Computed values

Q: What does r²SCAN give for barium trisulfide(010) (Aea2) (8.6 Å thick film)?
A: The E_vac − E_VBM is 4.9 eV.

Task: estimate the r²SCAN result for Li4CuNBr2(100) (Immm) (7.3 Å thick film).
Answer: E_vac − E_VBM 3.6 eV

Q: What does HSE give for TiWN2(11-20) (P3m1) (4.6 Å thick film)?
A: The E_vac − E_VBM is 3.5 eV.

Q: What does PBEsol+D3 give for the (010) surface of MgHgS2 (Cm) (8.2 Å film)?
A: The E_vac − E_VBM is 6.1 eV.

Task: estimate the HSE result for the (001) surface of Hf2TiO6 (P42/mnm) (9.4 Å film).
Answer: E_vac − E_VBM 6.1 eV

Task: estimate the vdW-DF2 result for Mg2Pb2SnS5(11-20) (R3m) (5.9 Å thick film).
Answer: E_vac − E_VBM 5.0 eV

Q: What does SCAN give for MgSiPAs(010) (Cc) (12.4 Å thick film)?
A: The E_vac − E_VBM is 5.5 eV.

Q: What does r²SCAN+SOC give for CsRb2LaF6(010) (C2/m) (14.0 Å thick film)?
A: The E_vac − E_VBM is 7.2 eV.

Q: What does HLE16 give for the (001) surface of CoPSe (Pbca) (5.5 Å film)?
A: The E_vac − E_VBM is 6.0 eV.

Task: estimate the HSE result for magnesium telluride(010) (Pmmn) (21.0 Å thick film).
Answer: E_vac − E_VBM 6.3 eV

Q: What does HSE give for eta-uranium(VI) oxide(100) (5.2 Å thick film)?
A: The E_vac − E_VBM is 8.7 eV.

Q: What does vdW-DF-C09 give for a 2D sheet of AgNCO (P21/m) (3 monolayers)?
A: The E_vac − E_VBM is 7.3 eV.

Task: estimate the GGA-PBEsol result for cadmium telluride(100) (Pnma) (14.1 Å thick film).
Answer: E_vac − E_VBM 5.4 eV
In experiments on CdTe (F-43m), the ionisation energy is 5.78 eV.

Q: What does HSE give for Y2Sc3GaN6(100) (C2/m) (20.6 Å thick film)?
A: The E_vac − E_VBM is 3.5 eV.

Task: estimate the HSE result for Ag4SiSe4(010) (Cm) (8.8 Å thick film).
Answer: E_vac − E_VBM 6.0 eV

Task: estimate the GGA-PBEsol result for a 2D sheet of ZrSnS4.
Answer: E_vac − E_VBM 6.5 eV

Task: estimate the HSE result for SrCuAs(11-20) (P-6m2) (10.4 Å thick film) (remark: doubtful: this k-mesh is coarse for a metal).
Answer: E_vac − E_VBM 3.6 eV

Q: What does HSEsol give for PbSn5Te6(010) (C2/m) (13.4 Å thick film)?
A: The E_vac − E_VBM is 4.8 eV.

Task: estimate the r²SCAN result for the (110) surface of Ga2PBi (I-42d) (10.4 Å film).
Answer: E_vac − E_VBM 4.8 eV

Task: estimate the HISS result for Ag2S3(010) (Fdd2) (12.3 Å thick film).
Answer: E_vac − E_VBM 6.3 eV

Q: What does HSE03 give for CsLiTeCl6(11-20) (P312) (6.6 Å thick film)?
A: The E_vac − E_VBM is 7.2 eV.

Task: estimate the r²SCAN result for Al2MoO6(001) (P42/mnm) (4.3 Å thick film).
Answer: E_vac − E_VBM 6.1 eV

Task: estimate the HISS+SOC result for lead selenate(001) (P21/c) (3.5 Å thick film).
Answer: E_vac − E_VBM 8.8 eV

Q: What does r²SCAN give for cesium metavanadate(010) (Pbcm) (12.1 Å thick film)?
A: The E_vac − E_VBM is 6.2 eV.

Task: estimate the GGA-PBEsol result for the (010) surface of InGaSb2 (Pmn21) (18.0 Å film).
Answer: E_vac − E_VBM 4.4 eV

Q: What does r²SCAN+rVV10 give for a 2D sheet of MgV2O2F8 (C2/m) (2 monolayers)?
A: The E_vac − E_VBM is 10.2 eV.

Q: What does LDA give for KCaAs(100) (P4/nmm) (5.1 Å thick film)?
A: The E_vac − E_VBM is 2.8 eV.

Q: What does r²SCAN give for Pb3Sn3S2Se4(10-10) (P-3m1) (7.3 Å thick film)?
A: The E_vac − E_VBM is 5.1 eV.

Task: estimate the GGA-PBEsol result for CdHg4S2Se3(010) (Imm2) (8.5 Å thick film).
Answer: E_vac − E_VBM 5.4 eV

Q: What does r²SCAN+D4 give for InGa3P3As(11-20) (R3m) (5.9 Å thick film)?
A: The E_vac − E_VBM is 5.5 eV.

Task: estimate the HSE12 result for a Sr_Ca center in a sheet of calcium hydride iodide (25% Sr substitution).
Answer: E_vac − E_VBM 7.4 eV

Q: What does r²SCAN+D4 give for BaGaAlTe4(100) (P4/nbm) (8.4 Å thick film)?
A: The E_vac − E_VBM is 5.7 eV.